First-principles data

r²SCAN run on ZrHfO2S2 [#4] finished: shear modulus = 61 GPa, Young's modulus = 161 GPa
r²SCAN run on Pd15La4K [#123] finished: shear modulus = 41 GPa, Young's modulus = 108 GPa
r²SCAN run on SnIn2O4 [#227] finished: shear modulus = 11 GPa, Young's modulus = 33 GPa
r²SCAN run on AlZrRu2 [#225] finished: shear modulus = 84 GPa, Young's modulus = 222 GPa
r²SCAN run on SiSe2 [#137] finished: shear modulus = 14 GPa, Young's modulus = 35 GPa
r2SCAN+rVV10 run on rhombohedral Fe2S3O12 finished: shear modulus = 35 GPa, Young's modulus = 86 GPa
r²SCAN run on Zr2Hf4K2C3O6 [#12] finished: shear modulus = 72 GPa, Young's modulus = 179 GPa
r2SCAN+U run on CoBiBa2O6 [#139] finished: shear modulus = 75 GPa, Young's modulus = 187 GPa
r2SCAN+U run on Mo3CuCsO10 [#11] finished: shear modulus = 18 GPa, Young's modulus = 50 GPa
r2SCAN+rVV10 run on Sn2La2BaSe [#59] finished: shear modulus = 29 GPa, Young's modulus = 73 GPa
r²SCAN run on Al3Co4Y4Lu [#26] finished: shear modulus = 36 GPa, Young's modulus = 93 GPa
r2SCAN+rVV10 run on InPb5Cs6Br18 [#2] finished: shear modulus = 7 GPa, Young's modulus = 17 GPa
r2SCAN+rVV10 run on Fe2TiSi [Fm-3m] finished: shear modulus = 175 GPa, Young's modulus = 428 GPa
r²SCAN run on Sr3B2O6 [#167] finished: shear modulus = 21 GPa, Young's modulus = 57 GPa
r²SCAN run on AcAsS [#12] finished: shear modulus = 39 GPa, Young's modulus = 99 GPa
r²SCAN run on Mo3Si4 [#139] finished: shear modulus = 175 GPa, Young's modulus = 418 GPa
r²SCAN run on Ir2La2O7 [#74] finished: shear modulus = 71 GPa, Young's modulus = 190 GPa
r2SCAN+U+rVV10 run on ReCuO4 [#215] finished: shear modulus = 20 GPa, Young's modulus = 56 GPa
r²SCAN run on Pt3Ni2Mn [#123] finished: shear modulus = 93 GPa, Young's modulus = 244 GPa
r²SCAN run on Sc4GeS2 [#63] finished: shear modulus = 52 GPa, Young's modulus = 132 GPa
r2SCAN+rVV10 run on CsSc12Te15 [P-62m] finished: shear modulus = 14 GPa, Young's modulus = 36 GPa
r2SCAN+rVV10 run on In8SeS5Cl6 [Cm] finished: shear modulus = 13 GPa, Young's modulus = 33 GPa
r2SCAN+rVV10 run on Tl4In3AlS8 [Cc] finished: shear modulus = 10 GPa, Young's modulus = 27 GPa
r²SCAN run on PdAlF7 [C2221] finished: shear modulus = 27 GPa, Young's modulus = 68 GPa